Computed values

palladium(II) selenide (P42/mmc) | GGA-PBEsol | formation energy from the elements: -0.28 eV/atom
Ta4CoP (tantalum cobalt phosphide) (P4/mcc) | BEEF-vdW (remark: doubtful: it includes the strain energy of another functional's geometry) | formation energy from the elements: -0.44 eV/atom
Ge6TeSe2S3 (P1) | PBEsol+SOC (remark: doubtful: it includes the strain energy of another functional's geometry) | formation energy from the elements: -0.22 eV/atom
monoclinic copper germanium sulfide | HSE | formation energy from the elements: -0.44 eV/atom [experiment: formation enthalpy = -213.7 kJ/mol (298 K, EMF)]
Ca2Au2AsSb (P3m1) | r²SCAN (remark: doubtful: it includes the strain energy of another functional's geometry) | formation energy from the elements: -0.93 eV/atom
SnSbTe3 (P21/m), two-dimensional crystal, 1 layer thick | GGA-PBEsol (remark: doubtful: it includes the strain energy of another functional's geometry) | formation energy from the elements: -0.12 eV/atom
SrPb2V2O8 (strontium lead vanadium oxide) (R-3m) | WC (remark: doubtful: it includes the strain energy of another functional's geometry) | formation energy from the elements: -2.36 eV/atom
MgRh2Zn3 intermetallic (P21/m) | GGA-PBEsol | formation energy from the elements: -0.37 eV/atom
Mg3ZnAg2F10 (magnesium zinc silver fluoride) (Cm) | HSE | formation energy from the elements: -2.79 eV/atom
ZrSnSe4 (C2/m) | HSE06+D3(BJ) (remark: doubtful: it includes the strain energy of another functional's geometry) | formation energy from the elements: -0.92 eV/atom
Cs2PdH6 (Fm-3m) | HSE | formation energy from the elements: -0.27 eV/atom
ZrPt6Ag intermetallic (P4/mmm) | r²SCAN+SOC | formation energy from the elements: -0.55 eV/atom
YScN2 (yttrium scandium nitride) (I41/amd) | r²SCAN+D3(BJ)-ATM | formation energy from the elements: -2.08 eV/atom
HZO (Pmn21) | DFT-LDA (remark: doubtful: it includes the strain energy of another functional's geometry) | formation energy from the elements: -3.96 eV/atom
W3Ag2 intermetallic (C2/m) | rMS-RPBEl (remark: doubtful: it includes the strain energy of another functional's geometry) | formation energy from the elements: 0.63 eV/atom
VPt8 intermetallic (I4/mmm) | GGA-PBEsol | formation energy from the elements: -0.29 eV/atom
TaNb3Ni16Al4 intermetallic (P-43m) | HSE | formation energy from the elements: -0.21 eV/atom
MgCu4Bi intermetallic (F-43m) | HSE | formation energy from the elements: -0.06 eV/atom
Hf4Zr2GaBi2 (Amm2) | LAK (remark: doubtful: it includes the strain energy of another functional's geometry) | formation energy from the elements: -0.30 eV/atom
LaAu3Al3 (Pmmn) | r²SCAN | formation energy from the elements: -0.73 eV/atom
BeCd3Te4 (beryllium cadmium telluride) (I-42m) | GGA-PBEsol | formation energy from the elements: -0.36 eV/atom
RhAu8 (I4/mmm) | GGA-PBEsol | formation energy from the elements: 0.06 eV/atom
Nb3B2 (niobium boride) (P4/mbm) | mBEEF | formation energy from the elements: -0.64 eV/atom
TaNb2Mo2W6 intermetallic (Cm) | r²SCAN+rVV10 (remark: doubtful: it includes the strain energy of another functional's geometry) | formation energy from the elements: -0.08 eV/atom